- tetragonal RuPd2NiGe2 (ruthenium palladium nickel germanide) (#137), (100)-oriented surface, film thickness 3.7 Å: HSE06 total magnetic moment per atom 0.23 Bohr magnetons per atom
- (001)-oriented marcasite-type nickel diselenide surface (#58), film thickness 3.6 Å: HSE06 (remark: doubtful) theoretical VBM–CBM gap 0.87 eV
- trigonal ordered Hf0.6Zr0.4S1.6Te0.4 (#164), Cl(S) defect (site 1 of 4), 1 out of 32: rVV10 D(E) averaged from about 0.4 eV below to about 0.4 eV above EF 0.270 states/eV per atom
- La3Bi7 intermetallic, (010)-cut slab, approx. thickness 13 Å, Sb instead of the outermost Bi: PBEsol average nearest-neighbor distance 3.361 Å, z_max − z_min of the atomic positions 10.26 Å, nearest-neighbor distance between a substituted site and the rest of the film 3.432 Å
- trigonal AsO6SbSr (#149), neutral H(i) defect, supercell size: 27 atoms: PBEsol theoretical largest energy gap near the Fermi level 2.234 eV, theoretical energy gap between occupied and unoccupied states 0.041 eV
- cubic CuMn2Se4 (copper manganese selenide) (#227), neutral Mn(Cu) defect, supercell size: 28 atoms: HSE06 net spin magnetisation per cell 34 Bohr magnetons, maximum site-projected spin moment 4.373 Bohr magnetons
- tetragonal CHf2N3Nb2 (#123), Zr(Hf) defect (next to 6 N), 1 out of 8: r²SCAN (remark: doubtful) energy of substitution -0.12 eV
- InGaAsSb (Cm): HSE06 theoretical energy gap between occupied and unoccupied states 0.115 eV